Computed values

Crystal	Space group	Case	Method	Remark	Result
FeAg	R-3m	(10-10)-plane biaxial strain: +0.8%	EAM (force field)	-	strain-induced change in total energy 1.137 meV/atom; ⟨σ_∥⟩ (tension positive) 1.517 GPa
Ti2Nb3N5	R-3m	(11-20)-plane biaxial strain: +0.5%	MACE-MPA-0 (machine-learned potential)	-	strain-induced change in total energy 0.711 meV/atom; ⟨σ_∥⟩ (tension positive) 2.193 GPa
Au3InBi	P2/m	(001)-plane biaxial strain: -3%	PBEsol	doubtful	strain-induced change in total energy 6.766 meV/atom
ordered Ta0.5Nb1.5Se3	Pm	(001)-plane biaxial strain: +1%	PET-OMat-S (machine-learned potential)	-	strain-induced change in total energy 1.237 meV/atom; ⟨σ_∥⟩ (tension positive) 0.919 GPa